First-principles data

At the PBEsol+D3(BJ) level, a free-standing 2D crystal of Al<sub>4</sub>Ga<sub>2</sub>Se<sub>3</sub>Te<sub>3</sub> (remark: doubtful) shows a VBM depth below vacuum of 5.07 eV.

According to PBE+D3(BJ), a free-standing 2D crystal of Hf<sub>2</sub>S<sub>2</sub>Se<sub>4</sub>Zr (No. 8) (2L) has a VBM depth below vacuum of 5.62 eV.

At the DFT-PBEsol level, the (100) hafnium titanate surface (No. 31) (3.9 Å thick layer) shows a VBM depth below vacuum of 7.62 eV.

According to DFT-PBEsol, a free-standing 2D crystal of Mo<sub>2</sub>S<sub>6</sub>W (No. 8) (1 ML) has a VBM depth below vacuum of 5.95 eV.

At the DFT-PBE level, the (11-20) IPZn<sub>2</sub> surface (No. 160) (8.1 Å thick layer) shows a VBM depth below vacuum of 5.43 eV.

At the PBE+D4 level, a sheet of Bi3SbTe6 (Cm) (1 layer) shows a VBM depth below vacuum of 5.24 eV.

According to DFT-PBEsol, a free-standing 2D crystal of MoSeTe has a VBM depth below vacuum of 5.07 eV.

At the DFT-HSE06 level, the (11-20) Al<sub>2</sub>AsSb surface (No. 160) (8.4 Å thick layer) shows a VBM depth below vacuum of 5.48 eV.